r²SCAN-D4//ωB97X-D3(BJ) predicts that the NH2⁻ + SiH2(NH2) fragmentation channel in DEA to gaseous SiH2(NH2)2 (remark: not checked against measurements) has an E_th (thermochemical, 0 K) of 3.71 eV.

PBEsol on r²SCAN geometries predicts that Re on Rh's site at the coherent twin boundary on (111) in Rh (Fm-3m) (remark: not checked against measurements) has an E_seg at the site nearest the fault plane, negative for binding of -0.061 eV and a ΔE_seg (most favorable site near the fault, negative = segregation favored) of -0.069 eV.